* TiTa (Cmmm, no. 65), under biaxial strain of +3% in the (001) plane, other dimensions fixed: SevenNet-0 (machine-learned potential) lowest optical phonon at the zone centre (negative if imaginary) 54.55 cm⁻¹
* Ge₃Si₃C₂ (Pmm2, no. 25), ε_biax = +3.6% in the (001) plane: AM05 density of states within about 0.4 eV of the Fermi level 0.121 states/eV per atom
* TaNbAsP (Imm2, no. 44), ε_biax = -3.6% in the (010) plane: DFT-PBEsol calculated band gap 0.0 eV
* Pb₂SiC (P-6m2, no. 187): rev-vdW-DF2 density of states within about 0.2 eV of the Fermi level 0.773 states/eV per atom, mean Fermi velocity 3.897 10⁵ m/s
* VWO5 (Pmn21), -2.4% biaxial strain in the (001) plane: MACE-MPA-0 (machine-learned potential) energy relative to the unstrained cell 15.35 meV/atom, mean in-plane stress, positive in tension -8.059 GPa
* Rb₂ClBr (P4mm, no. 99): DFT-PBE formation energy -1.9 eV/atom
* GaAl3O6 (Cm), -1% uniaxial strain along [100]: WC electron effective mass 0.34 m_e
* Pb2OF5 (C2/m): DFT-PBEsol volume 16 Å³/atom
* Sn₂HfZrO₆ (P4mm, no. 99): DFT-PBEsol formation energy -2.6 eV/atom
* Zr3Mo3Bi2 (R32), -3% biaxial strain in the (0001) plane, other dimensions held: DFT-PBE (remark: doubtful) density of states within about 0.2 eV of the Fermi level 0.572 states/eV per atom
* Ta3WMo4N4 (P4mm): DFT-PBEsol density of states within about 0.4 eV of the Fermi level 0.318 states/eV per atom
* MgZn₇S₆Se₂ (P3m1, no. 156), ε_biax = +1.5% in the (0001) plane: PET-OMat-S (machine-learned potential) energy relative to the unstrained cell 3.789 meV/atom, mean in-plane stress, positive in tension 1.852 GPa
* PdNi3 (Pmmm): DFT-PBEsol volume 12 Å³/atom
* TiReS₂Se₂ (P3m1, no. 156): PBE+D3(BJ) volume 19 Å³/atom
* Ga₆N₅P (Cm, no. 8): MACE-MPA-0 (machine-learned potential) elastic Debye temperature 491.7 K
* zinc-blende ZnS, under biaxial strain of +2% in the (001) plane, other dimensions fixed: Stillinger-Weber (force field) energy relative to the unstrained cell 7.483 meV/atom, mean in-plane stress, positive in tension 2.906 GPa